First-principles data

Formula & Space group & Case & Theory & Remark & Result \\
\hline
Pnma BaCO3(101)/R-3c LaAlO3(01-12), lattice match 3 & - & - & r2SCAN+rVV10 & - & minimum atom–atom distance between film and substrate 2.51 angstrom \\
Pm-3m VTc(110) on P2/c ScTaO4(110) & - & - & r2SCAN+rVV10 & this method failed a lab check: work of separation & work of separation (WoS) 1.92 J m⁻² \\
P-3m1 BaMg2As2(10-11)/R3c Ag3AsSe3(11-20) heterostructure, lattice match 2 & - & - & r2SCAN+rVV10 with HSE06 band edges & - & valence band offset E_v(BaMg2As2) − E_v(Ag3AsSe3) 0.0166 eV; conduction band offset E_c(BaMg2As2) − E_c(Ag3AsSe3) 0.244 eV \\
Fd-3m C(110)/Fm-3m K2SnCl6(110) & - & - & r2SCAN+rVV10 & - & minimum atom–atom distance between film and substrate 2.90 angstrom \\
ScOBr on Cu2WS4 & - & - & HSE06 with r2SCAN's spin-orbit shift & - & calculated band gap of Cu2WS4 2.48 eV; calculated band gap of ScOBr 4.83 eV \\
Fdd2 Sr3As4(010)/R-3m Ba2NF(0001) heterostructure & - & - & r2SCAN+rVV10 with HSE06 band edges & - & valence band offset E_v(Sr3As4) − E_v(Ba2NF) 0.234 eV; conduction band offset E_c(Sr3As4) − E_c(Ba2NF) -0.474 eV \\
R-3m Th3N4(0001)/I-42d CdSiAs2(110) heterostructure & - & - & r2SCAN+rVV10 with HSE06 band edges & - & valence band offset E_v(Th3N4) − E_v(CdSiAs2) -0.500 eV; conduction band offset E_c(Th3N4) − E_c(CdSiAs2) 0.281 eV \\
P-6m2 WN(0001) contact to P2_1 HfZrO4(102) [ferroelectric hafnia (210)] & - & - & r2SCAN+rVV10 with HSE06 band edges & this method failed a lab check: a barrier's change between two metals on one substrate & electron injection barrier 1.91 eV; hole injection barrier 3.81 eV \\
B-type pentoxide-type Ta2O5(100)–Ir(111) interface & - & - & r2SCAN+rVV10 with HSE06 band edges & - & electron injection barrier 1.34 eV \\
Mg2ZnSe2S & Cmc2_1 & (010) surface plane & r²SCAN & - & specific surface energy 0.49 J m⁻² \\
Fm-3m Ag(111)/P6_3/mmc Ta4AlC3(0001) & - & - & r2SCAN+rVV10 & - & work of separation (WoS) 3.17 J m⁻²; minimum atom–atom distance between film and substrate 2.74 angstrom; contact potential difference -0.234 eV \\
ScCu2Zn4 & I4/mmm & - & r2SCAN+rVV10 & - & work of adhesion W_ad on MgO(001) (r2SCAN+rVV10) 0.73 J m⁻²; wetting ratio W_ad/2γ with MgO(001) (r²SCAN+rVV10) 0.25 \\
monolayer BN stacked on monolayer BiClTe & - & - & r2SCAN+rVV10 with HSE06 band edges & this method failed a lab check: barrier for holes & valence band offset E_v(BiClTe) − E_v(BN) 0.773 eV \\
Zn0.1875Cd0.8125Se/Cd0.6875Mg0.3125S0.9375Te0.0625 heterojunction on a (001) InP substrate & - & - & HSE06+SOC & - & conduction band offset E_c(Cd0.6875Mg0.3125S0.9375Te0.0625) − E_c(Zn0.1875Cd0.8125Se) 0.383 eV; valence band offset E_v(Zn0.1875Cd0.8125Se) − E_v(Cd0.6875Mg0.3125S0.9375Te0.0625) 0.431 eV; calculated band gap of Zn0.1875Cd0.8125Se 1.46 eV; calculated band gap of Cd0.6875Mg0.3125S0.9375Te0.0625 2.27 eV \\
I4/mmm Ba2ZnN2(001)/I-42m Cu2ZnSiTe4(001) & - & - & r2SCAN+rVV10 & - & work of separation (WoS) 1.14 J m⁻²; minimum atom–atom distance between film and substrate 1.86 angstrom; dipole potential step across the interface -2.37 eV \\
I41/amd Mo2N(101) on P63/mmc CuAlO2(11-20) & - & - & r2SCAN+rVV10 & this method failed a lab check: work of separation & work of separation (WoS) 2.44 J m⁻² \\
P6/mmm TiB2(10-12)/I-4 Cu2ZnGeTe4(001) & - & - & r2SCAN+rVV10 & - & minimum atom–atom distance between film and substrate 2.02 angstrom; dipole potential step across the interface -1.81 eV \\
monolayer BiITe stacked on monolayer InSe & - & - & r2SCAN+rVV10 with HSE06 band edges & this method failed a lab check: barrier for holes & valence band offset E_v(InSe) − E_v(BiITe) -0.656 eV \\
Co21Ga2B6 & Fm-3m & (111) surface plane & r²SCAN & - & specific surface energy 2.21 J m⁻² \\
P63/mmc Re(10-10) on P63mc GaN(10-10) & - & - & r2SCAN+rVV10 & this method failed a lab check: work of separation & work of separation (WoS) 2.82 J m⁻² \\
monolayer WSTe stacked on monolayer MoTeSe & - & - & r2SCAN+rVV10 with HSE06 band edges & - & conduction band offset E_c(WSTe) − E_c(MoTeSe) 1.12 eV \\
P-6m2 WC(10-10) on R3m GeTe(11-20) & - & - & r2SCAN+rVV10 with HSE06 band edges & this method failed a lab check: a barrier's change between two metals on one substrate & electron injection barrier 0.784 eV \\
I4/mmm La2BiO2(101)/P4_2/mbc SeO2(100) & - & - & r2SCAN+rVV10 & - & minimum atom–atom distance between film and substrate 2.37 angstrom; dipole potential step across the interface -4.48 eV \\
Pm-3m ErMg(110) contact to P4mm PbTiO3(100) & - & - & r2SCAN+rVV10 with HSE06 band edges & this method failed a lab check: a barrier's change between two metals on one substrate; 4f levels left out & electron injection barrier 0.145 eV; hole injection barrier 2.71 eV \\
P6/mmm TaB2(10-12) on Fm-3m Pd(100) & - & - & r2SCAN+rVV10 & - & work of separation (WoS) 4.72 J m⁻²; minimum atom–atom distance between film and substrate 2.11 angstrom; contact potential difference -1.05 eV \\
Hf5Si3 on Si(001) & - & - & r2SCAN with HSE06 band edges & - & electron injection barrier 0.266 eV; hole injection barrier 0.853 eV \\
Fd-3m Ge(110)/F-43m BAs(110), lattice match 3 & - & - & r2SCAN+rVV10 & - & work of separation (WoS) 1.96 J m⁻²; minimum atom–atom distance between film and substrate 2.04 angstrom; dipole potential step across the interface -0.451 eV \\
monolayer SnS stacked on monolayer ZnPS3 & - & - & r2SCAN+rVV10 with HSE06 band edges & - & conduction band offset E_c(SnS) − E_c(ZnPS3) 0.398 eV \\
F-43m AlSb(110)/P4/nmm LaCuOSe(100) heterostructure & - & - & r2SCAN+rVV10 with HSE06 band edges & - & valence band offset E_v(AlSb) − E_v(LaCuOSe) 0.787 eV; conduction band offset E_c(AlSb) − E_c(LaCuOSe) -0.283 eV \\
I4/mcm Mo5Si3(110) contact to R3m GeTe(11-20), lattice match 2 & - & - & r2SCAN+rVV10 with HSE06 band edges & this method failed a lab check: a barrier's change between two metals on one substrate & electron injection barrier 0.370 eV \\
P-42_1m BaSe3(100)/P-6m2 InSe(0001) & - & - & r2SCAN+rVV10 & - & work of separation (WoS) 0.275 J m⁻²; minimum atom–atom distance between film and substrate 3.21 angstrom; dipole potential step across the interface 0.136 eV \\
Im-3m Li(111)/P6_3/mmc Ta4AlC3(0001) & - & - & r2SCAN+rVV10 & - & work of separation (WoS) 2.34 J m⁻²; minimum atom–atom distance between film and substrate 2.67 angstrom; contact potential difference -1.54 eV \\